DFT results

SevenNet-0 (machine-learned potential) run on ordered Mg0.5Zn0.5Se (P4/mmm, No. 123) finished: lowest zone-center optical phonon frequency (negative if imaginary) = 18.52 cm-1
rSCAN run on GeNi2Pd2Ta (P4mm, No. 99) finished: density of states within about 0.2 eV of the Fermi energy = 0.376 states/eV per atom